Crystal  Symmetry  Case  Theory  Remark  Surface energy γ [J m⁻²]
CaCl2-type PtO2(110)  -  15.9 Å slab  HSE12  doubtful: it includes the strain energy of another functional's geometry  1.9
Mo8Ti(010)  C2/m, monoclinic  8.8 Å slab  hybrid DFT (HSE06)  doubtful: it includes the strain energy of another functional's geometry  3.2